{"formula": "gaseous SbH(NHMe)2", "case": "name: hydridobis(methylamido)antimony", "xc": "G0W0@ωB97X-D3(BJ)//ωB97X-D3(BJ)", "binding energy of occupied level 1 (counted from the highest, with levels of like energy grouped) [eV]": 8.5}
{"formula": "gaseous TaHF", "case": "name: fluorohydridotantalum", "xc": "G0W0@ωB97X-D3(BJ)//ωB97X-D3(BJ)", "remark": "not checked against measurements; a ground state's spin is unsure", "binding energy of occupied level 1 (counted from the highest, with levels of like energy grouped) [eV]": 7.7, "binding energy of occupied level 2 (counted from the highest, with levels of like energy grouped) [eV]": 8.5, "binding energy of occupied level 3 (counted from the highest, with levels of like energy grouped) [eV]": 11.0, "binding energy of occupied level 4 (counted from the highest, with levels of like energy grouped) [eV]": 11.4, "binding energy of occupied level 5 (counted from the highest, with levels of like energy grouped) [eV]": 15.3, "binding energy of occupied level 6 (counted from the highest, with levels of like energy grouped) [eV]": 16.0}
{"formula": "gaseous Ag(PMe3)", "case": "name: (trimethylphosphine)silver", "xc": "G0W0@ωB97X-D3(BJ)//ωB97X-D3(BJ)", "remark": "not checked against measurements", "binding energy of occupied level 1 (counted from the highest, with levels of like energy grouped) [eV]": 5.1, "binding energy of occupied level 2 (counted from the highest, with levels of like energy grouped) [eV]": 9.0, "binding energy of occupied level 3 (counted from the highest, with levels of like energy grouped) [eV]": 9.3, "binding energy of occupied level 4 (counted from the highest, with levels of like energy grouped) [eV]": 10.9, "binding energy of occupied level 5 (counted from the highest, with levels of like energy grouped) [eV]": 11.6, "binding energy of occupied level 6 (counted from the highest, with levels of like energy grouped) [eV]": 11.9}
{"formula": "gaseous CF3OCHF2", "case": "name: difluoromethyl trifluoromethyl ether", "xc": "G0W0@ωB97X-D3(BJ)//ωB97X-D3(BJ)", "binding energy of occupied level 1 (counted from the highest, with levels of like energy grouped) [eV]": 14.0, "binding energy of occupied level 2 (counted from the highest, with levels of like energy grouped) [eV]": 14.7, "binding energy of occupied level 3 (counted from the highest, with levels of like energy grouped) [eV]": 15.9, "binding energy of occupied level 4 (counted from the highest, with levels of like energy grouped) [eV]": 16.3, "binding energy of occupied level 5 (counted from the highest, with levels of like energy grouped) [eV]": 16.9, "binding energy of occupied level 6 (counted from the highest, with levels of like energy grouped) [eV]": 17.9}
{"formula": "gaseous Cu(OH)(iPr-amd)", "case": "name: (N,N'-diisopropylacetamidinato)(hydroxo)copper", "xc": "G0W0@ωB97X-D3(BJ)//ωB97X-D3(BJ)", "remark": "not checked against measurements", "binding energy of occupied level 1 (counted from the highest, with levels of like energy grouped) [eV]": 7.8, "binding energy of occupied level 2 (counted from the highest, with levels of like energy grouped) [eV]": 9.1, "binding energy of occupied level 3 (counted from the highest, with levels of like energy grouped) [eV]": 9.7, "binding energy of occupied level 4 (counted from the highest, with levels of like energy grouped) [eV]": 9.9, "binding energy of occupied level 5 (counted from the highest, with levels of like energy grouped) [eV]": 10.0, "binding energy of occupied level 6 (counted from the highest, with levels of like energy grouped) [eV]": 10.4}
{"formula": "gaseous BH3(SMe2)", "case": "name: (dimethyl sulfide)trihydridoboron", "xc": "G0W0@ωB97X-D3(BJ)//ωB97X-D3(BJ)", "binding energy of occupied level 1 (counted from the highest, with levels of like energy grouped) [eV]": 10.4, "binding energy of occupied level 2 (counted from the highest, with levels of like energy grouped) [eV]": 11.0, "binding energy of occupied level 3 (counted from the highest, with levels of like energy grouped) [eV]": 11.0, "binding energy of occupied level 4 (counted from the highest, with levels of like energy grouped) [eV]": 12.7, "binding energy of occupied level 5 (counted from the highest, with levels of like energy grouped) [eV]": 13.9, "binding energy of occupied level 6 (counted from the highest, with levels of like energy grouped) [eV]": 15.2}
{"formula": "gaseous ZnH(OMe)", "case": "name: hydrido(methoxo)zinc", "xc": "G0W0@ωB97X-D3(BJ)//ωB97X-D3(BJ)", "binding energy of occupied level 1 (counted from the highest, with levels of like energy grouped) [eV]": 10.0}
{"formula": "gaseous GaHF", "case": "name: fluorohydridogallium", "xc": "G0W0@ωB97X-D3(BJ)//ωB97X-D3(BJ)", "remark": "not checked against measurements", "binding energy of occupied level 1 (counted from the highest, with levels of like energy grouped) [eV]": 9.0, "binding energy of occupied level 2 (counted from the highest, with levels of like energy grouped) [eV]": 12.7, "binding energy of occupied level 3 (counted from the highest, with levels of like energy grouped) [eV]": 13.5, "binding energy of occupied level 4 (counted from the highest, with levels of like energy grouped) [eV]": 13.9, "binding energy of occupied level 5 (counted from the highest, with levels of like energy grouped) [eV]": 14.3, "binding energy of occupied level 6 (counted from the highest, with levels of like energy grouped) [eV]": 15.8}
{"formula": "gaseous SiF2(OH)", "case": "name: difluoro(hydroxo)silicon", "xc": "G0W0@ωB97X-D3(BJ)//ωB97X-D3(BJ)", "remark": "not checked against measurements", "binding energy of occupied level 1 (counted from the highest, with levels of like energy grouped) [eV]": 10.0, "binding energy of occupied level 2 (counted from the highest, with levels of like energy grouped) [eV]": 13.7, "binding energy of occupied level 3 (counted from the highest, with levels of like energy grouped) [eV]": 14.5, "binding energy of occupied level 4 (counted from the highest, with levels of like energy grouped) [eV]": 15.0, "binding energy of occupied level 5 (counted from the highest, with levels of like energy grouped) [eV]": 15.9, "binding energy of occupied level 6 (counted from the highest, with levels of like energy grouped) [eV]": 16.4}
{"formula": "gaseous MgCp(SiH3)", "case": "name: (cyclopentadienyl)(silyl)magnesium", "xc": "G0W0@ωB97X-D3(BJ)//ωB97X-D3(BJ)", "binding energy of occupied level 1 (counted from the highest, with levels of like energy grouped) [eV]": 9.0}
{"formula": "gaseous Fe(chd)(CO)2", "case": "name: dicarbonyl(1,3-cyclohexadiene)iron", "xc": "G0W0@ωB97X-D3(BJ)//ωB97X-D3(BJ)", "remark": "not checked against measurements; a ground state's spin is unsure", "binding energy of occupied level 1 (counted from the highest, with levels of like energy grouped) [eV]": 7.8, "binding energy of occupied level 2 (counted from the highest, with levels of like energy grouped) [eV]": 8.0, "binding energy of occupied level 3 (counted from the highest, with levels of like energy grouped) [eV]": 8.2, "binding energy of occupied level 4 (counted from the highest, with levels of like energy grouped) [eV]": 8.3, "binding energy of occupied level 5 (counted from the highest, with levels of like energy grouped) [eV]": 8.7, "binding energy of occupied level 6 (counted from the highest, with levels of like energy grouped) [eV]": 11.2}
{"formula": "gaseous In(vinyl)3", "case": "name: trivinylindium", "xc": "G0W0@ωB97X-D3(BJ)//ωB97X-D3(BJ)", "binding energy of occupied level 1 (counted from the highest, with levels of like energy grouped) [eV]": 9.5}
{"formula": "gaseous TaEtCl4", "case": "name: tetrachloro(ethyl)tantalum", "xc": "G0W0@ωB97X-D3(BJ)//ωB97X-D3(BJ)", "remark": "not checked against measurements", "binding energy of occupied level 1 (counted from the highest, with levels of like energy grouped) [eV]": 10.5, "binding energy of occupied level 2 (counted from the highest, with levels of like energy grouped) [eV]": 11.2, "binding energy of occupied level 3 (counted from the highest, with levels of like energy grouped) [eV]": 11.6, "binding energy of occupied level 4 (counted from the highest, with levels of like energy grouped) [eV]": 12.0, "binding energy of occupied level 5 (counted from the highest, with levels of like energy grouped) [eV]": 12.1, "binding energy of occupied level 6 (counted from the highest, with levels of like energy grouped) [eV]": 12.5}
{"formula": "gaseous BeMe2", "case": "name: dimethylberyllium", "xc": "G0W0@ωB97X-D3(BJ)//ωB97X-D3(BJ)", "binding energy of occupied level 1 (counted from the highest, with levels of like energy grouped) [eV]": 10.7}
{"formula": "gaseous B(PH3)", "case": "name: (phosphine)boron", "xc": "G0W0@ωB97X-D3(BJ)//ωB97X-D3(BJ)", "remark": "not checked against measurements; a ground state's spin is unsure", "binding energy of occupied level 1 (counted from the highest, with levels of like energy grouped) [eV]": 7.1, "binding energy of occupied level 2 (counted from the highest, with levels of like energy grouped) [eV]": 8.4, "binding energy of occupied level 3 (counted from the highest, with levels of like energy grouped) [eV]": 9.0, "binding energy of occupied level 4 (counted from the highest, with levels of like energy grouped) [eV]": 14.3, "binding energy of occupied level 5 (counted from the highest, with levels of like energy grouped) [eV]": 14.7, "binding energy of occupied level 6 (counted from the highest, with levels of like energy grouped) [eV]": 14.9}
{"formula": "gaseous HfI3", "case": "name: hafnium triiodide", "xc": "G0W0@ωB97X-D3(BJ)//ωB97X-D3(BJ)", "remark": "not checked against measurements", "binding energy of occupied level 1 (counted from the highest, with levels of like energy grouped) [eV]": 7.6, "binding energy of occupied level 2 (counted from the highest, with levels of like energy grouped) [eV]": 9.9, "binding energy of occupied level 3 (counted from the highest, with levels of like energy grouped) [eV]": 10.5, "binding energy of occupied level 4 (counted from the highest, with levels of like energy grouped) [eV]": 11.2, "binding energy of occupied level 5 (counted from the highest, with levels of like energy grouped) [eV]": 12.3, "binding energy of occupied level 6 (counted from the highest, with levels of like energy grouped) [eV]": 21.0}
{"formula": "gaseous InCl2(SMe)", "case": "name: dichloro(methanethiolato)indium", "xc": "G0W0@ωB97X-D3(BJ)//ωB97X-D3(BJ)", "binding energy of occupied level 1 (counted from the highest, with levels of like energy grouped) [eV]": 9.9}
{"formula": "gaseous Sr(allyl)", "case": "name: (allyl)strontium", "xc": "G0W0@ωB97X-D3(BJ)//ωB97X-D3(BJ)", "remark": "not checked against measurements", "binding energy of occupied level 1 (counted from the highest, with levels of like energy grouped) [eV]": 5.3, "binding energy of occupied level 2 (counted from the highest, with levels of like energy grouped) [eV]": 7.3, "binding energy of occupied level 3 (counted from the highest, with levels of like energy grouped) [eV]": 11.0, "binding energy of occupied level 4 (counted from the highest, with levels of like energy grouped) [eV]": 12.4, "binding energy of occupied level 5 (counted from the highest, with levels of like energy grouped) [eV]": 12.9, "binding energy of occupied level 6 (counted from the highest, with levels of like energy grouped) [eV]": 14.3}
{"formula": "gaseous SF3Cl", "case": "name: chlorotrifluorosulfur", "xc": "G0W0@ωB97X-D3(BJ)//ωB97X-D3(BJ)", "binding energy of occupied level 1 (counted from the highest, with levels of like energy grouped) [eV]": 12.3, "binding energy of occupied level 2 (counted from the highest, with levels of like energy grouped) [eV]": 12.9, "binding energy of occupied level 3 (counted from the highest, with levels of like energy grouped) [eV]": 13.6, "binding energy of occupied level 4 (counted from the highest, with levels of like energy grouped) [eV]": 14.7, "binding energy of occupied level 5 (counted from the highest, with levels of like energy grouped) [eV]": 14.9, "binding energy of occupied level 6 (counted from the highest, with levels of like energy grouped) [eV]": 15.7}
{"formula": "gaseous AsCl2(NEtMe)", "case": "name: dichloro(ethylmethylamino)arsine", "xc": "G0W0@ωB97X-D3(BJ)//ωB97X-D3(BJ)", "binding energy of occupied level 1 (counted from the highest, with levels of like energy grouped) [eV]": 9.4, "binding energy of occupied level 2 (counted from the highest, with levels of like energy grouped) [eV]": 10.3, "binding energy of occupied level 3 (counted from the highest, with levels of like energy grouped) [eV]": 11.1, "binding energy of occupied level 4 (counted from the highest, with levels of like energy grouped) [eV]": 11.6, "binding energy of occupied level 5 (counted from the highest, with levels of like energy grouped) [eV]": 11.8, "binding energy of occupied level 6 (counted from the highest, with levels of like energy grouped) [eV]": 12.6}
{"formula": "gaseous BHEt", "case": "name: ethylhydridoboron", "xc": "G0W0@ωB97X-D3(BJ)//ωB97X-D3(BJ)", "remark": "not checked against measurements", "binding energy of occupied level 1 (counted from the highest, with levels of like energy grouped) [eV]": 8.1, "binding energy of occupied level 2 (counted from the highest, with levels of like energy grouped) [eV]": 12.0, "binding energy of occupied level 3 (counted from the highest, with levels of like energy grouped) [eV]": 12.2, "binding energy of occupied level 4 (counted from the highest, with levels of like energy grouped) [eV]": 13.0, "binding energy of occupied level 5 (counted from the highest, with levels of like energy grouped) [eV]": 13.3, "binding energy of occupied level 6 (counted from the highest, with levels of like energy grouped) [eV]": 15.0}
{"formula": "gaseous In(NCO)2", "case": "name: bis(isocyanato)indium", "xc": "G0W0@ωB97X-D3(BJ)//ωB97X-D3(BJ)", "remark": "not checked against measurements", "binding energy of occupied level 1 (counted from the highest, with levels of like energy grouped) [eV]": 9.3, "binding energy of occupied level 2 (counted from the highest, with levels of like energy grouped) [eV]": 11.0, "binding energy of occupied level 3 (counted from the highest, with levels of like energy grouped) [eV]": 11.4, "binding energy of occupied level 4 (counted from the highest, with levels of like energy grouped) [eV]": 12.0, "binding energy of occupied level 5 (counted from the highest, with levels of like energy grouped) [eV]": 15.0, "binding energy of occupied level 6 (counted from the highest, with levels of like energy grouped) [eV]": 15.7}
{"formula": "gaseous IrCp(CO)(SMe2)", "case": "name: carbonyl(cyclopentadienyl)(dimethyl sulfide)iridium", "xc": "G0W0@ωB97X-D3(BJ)//ωB97X-D3(BJ)", "remark": "not checked against measurements", "binding energy of occupied level 1 (counted from the highest, with levels of like energy grouped) [eV]": 6.5, "binding energy of occupied level 2 (counted from the highest, with levels of like energy grouped) [eV]": 7.4, "binding energy of occupied level 3 (counted from the highest, with levels of like energy grouped) [eV]": 8.1, "binding energy of occupied level 4 (counted from the highest, with levels of like energy grouped) [eV]": 8.6, "binding energy of occupied level 5 (counted from the highest, with levels of like energy grouped) [eV]": 9.1, "binding energy of occupied level 6 (counted from the highest, with levels of like energy grouped) [eV]": 10.0}
{"formula": "gaseous TaF3Cl2", "case": "name: dichlorotrifluorotantalum", "xc": "G0W0@ωB97X-D3(BJ)//ωB97X-D3(BJ)", "remark": "not checked against measurements", "binding energy of occupied level 1 (counted from the highest, with levels of like energy grouped) [eV]": 12.8, "binding energy of occupied level 2 (counted from the highest, with levels of like energy grouped) [eV]": 12.9, "binding energy of occupied level 3 (counted from the highest, with levels of like energy grouped) [eV]": 13.0, "binding energy of occupied level 4 (counted from the highest, with levels of like energy grouped) [eV]": 13.4, "binding energy of occupied level 5 (counted from the highest, with levels of like energy grouped) [eV]": 14.2, "binding energy of occupied level 6 (counted from the highest, with levels of like energy grouped) [eV]": 14.9}
{"formula": "gaseous AlBr3(thf)", "case": "name: tribromo(tetrahydrofuran)aluminium", "xc": "G0W0@ωB97X-D3(BJ)//ωB97X-D3(BJ)", "binding energy of occupied level 1 (counted from the highest, with levels of like energy grouped) [eV]": 10.0}
{"formula": "gaseous CH3CF3", "case": "name: 1,1,1-trifluoroethane", "xc": "G0W0@ωB97X-D3(BJ)//ωB97X-D3(BJ)", "binding energy of occupied level 1 (counted from the highest, with levels of like energy grouped) [eV]": 14.1, "binding energy of occupied level 2 (counted from the highest, with levels of like energy grouped) [eV]": 15.1, "binding energy of occupied level 3 (counted from the highest, with levels of like energy grouped) [eV]": 15.2, "binding energy of occupied level 4 (counted from the highest, with levels of like energy grouped) [eV]": 16.1, "binding energy of occupied level 5 (counted from the highest, with levels of like energy grouped) [eV]": 16.9, "binding energy of occupied level 6 (counted from the highest, with levels of like energy grouped) [eV]": 19.0}
{"formula": "gaseous SnF4(py)", "case": "name: tetrafluoro(pyridine)tin", "xc": "G0W0@ωB97X-D3(BJ)//ωB97X-D3(BJ)", "binding energy of occupied level 1 (counted from the highest, with levels of like energy grouped) [eV]": 11.1}
{"formula": "gaseous ReOCl3", "case": "name: trichlorooxorhenium", "xc": "G0W0@ωB97X-D3(BJ)//ωB97X-D3(BJ)", "remark": "not checked against measurements", "binding energy of occupied level 1 (counted from the highest, with levels of like energy grouped) [eV]": 9.2, "binding energy of occupied level 2 (counted from the highest, with levels of like energy grouped) [eV]": 11.8, "binding energy of occupied level 3 (counted from the highest, with levels of like energy grouped) [eV]": 12.3, "binding energy of occupied level 4 (counted from the highest, with levels of like energy grouped) [eV]": 12.4, "binding energy of occupied level 5 (counted from the highest, with levels of like energy grouped) [eV]": 13.0, "binding energy of occupied level 6 (counted from the highest, with levels of like energy grouped) [eV]": 13.4}